First-principles data

When Ti2VSi2Ge (space group #65) is calculated with r2SCAN, the mean atomic volume is 14 Å³/atom.
We ran PET-OMat-S (machine-learned potential) on Ca2Pd6Sb3 (space group #189) and found that its min. optical phonon freq. at Γ (imag. as negative) is 52.63 1/cm.
When Al2GeO5 (space group #63) is calculated with MACE-MPA-0 (machine-learned potential), the min. optical phonon freq. at Γ (imag. as negative) is 149.6 1/cm.
When a neutral vacancy on the Si sublattice (next to 8 Si, 2 Ti, 1 V and 1 Zr) in ZrTi2VSi8 (space group #38) (calculated in a cell of 36 atoms) is calculated with r2SCAN, the average outward relaxation of the first-neighbor shell around the defect is -0.049 angstrom and the largest displacement of a host atom is 0.280 angstrom.